Computed values

Calculations on Ba(BrO3)2 [C2/c] with PBE yield a mass density of 3.74 g/cm³, a formation energy ΔEcp relative to the most competing phases of 56 meV atom⁻¹ and a cohesive energy of 3.30 eV atom⁻¹.
With PBE, we obtain for the beryllium niobium oxide BeNb2O4 [Pmc2_1] a mass density of 5.70 g/cm³, a formation energy ΔEcp relative to the most competing phases of 112 meV atom⁻¹ and a cohesive energy of 6.65 eV atom⁻¹.
With r²SCAN, we obtain for Na2CoP2O7 [P42/mnm] a mass density of 3.02 g/cm³, a formation energy ΔEcp relative to the most competing phases of 10 meV atom⁻¹ and a cohesive energy of 5.03 eV atom⁻¹.
Calculations on the lanthanum platinum bismuth antimonide LaPtBiSb [P4/nmm] with r²SCAN yield a mass density of 10.19 g/cm³, a formation energy ΔEcp relative to the most competing phases of 89 meV atom⁻¹, a cohesive energy of 4.53 eV atom⁻¹ and a total density of states (TDOS) at EF of 0.68 per eV per atom.
With LDA, we obtain for the Th-Fe compound Th3Fe [Pnma] a mass density of 12.65 g/cm³ and a total density of states (TDOS) at EF of 1.26 per eV per atom.
Calculations on calcite-type CrBO3 with r²SCAN yield a mass density of 4.25 g/cm³, a formation energy ΔEcp relative to the most competing phases of -35 meV atom⁻¹ and a cohesive energy of 6.16 eV atom⁻¹.
With r²SCAN, we obtain for the magnesium beryllium hydride MgBe2H6 [P-1] a mass density of 1.00 g/cm³ and a cohesive energy of 2.72 eV atom⁻¹.
With PBE, we obtain for the europium cobalt silicide Eu2CoSi3 [Fmmm] a mass density of 6.10 g/cm³, a formation energy ΔEcp relative to the most competing phases of 80 meV atom⁻¹, a cohesive energy of 4.32 eV atom⁻¹ and a total density of states (TDOS) at EF of 1.40 per eV per atom.